Calculated properties

Task: estimate the LDA result for trigonal La₃YO₆ (P3m1, #156).
Answer: calculated direct band gap 3.839 eV